According to r2SCAN meta-GGA, an In atom (with a share of the trapped electrons; neighbours O at 2.12, 2.17, 2.24 and 2.29 Å; nearest metal Zn at 2.60 Å; 1.85 Å from the defect) at an O vacancy (charge 0; the missing O was bonded to 2 In, 1 Ga and 1 Zn; nearest metals Zn at 1.8 Å, In at 1.9 Å, In at 2.7 Å, Ga at 3.3 Å and Ga at 3.5 Å) in amorphous InGaZnO4 generated with a cooling rate of 270 K/ps (remark: a learned potential made the glass; includes a lasting rearrangement of the glass) has a number of s electrons gained within the atom's sphere on introducing the defect of 0.16.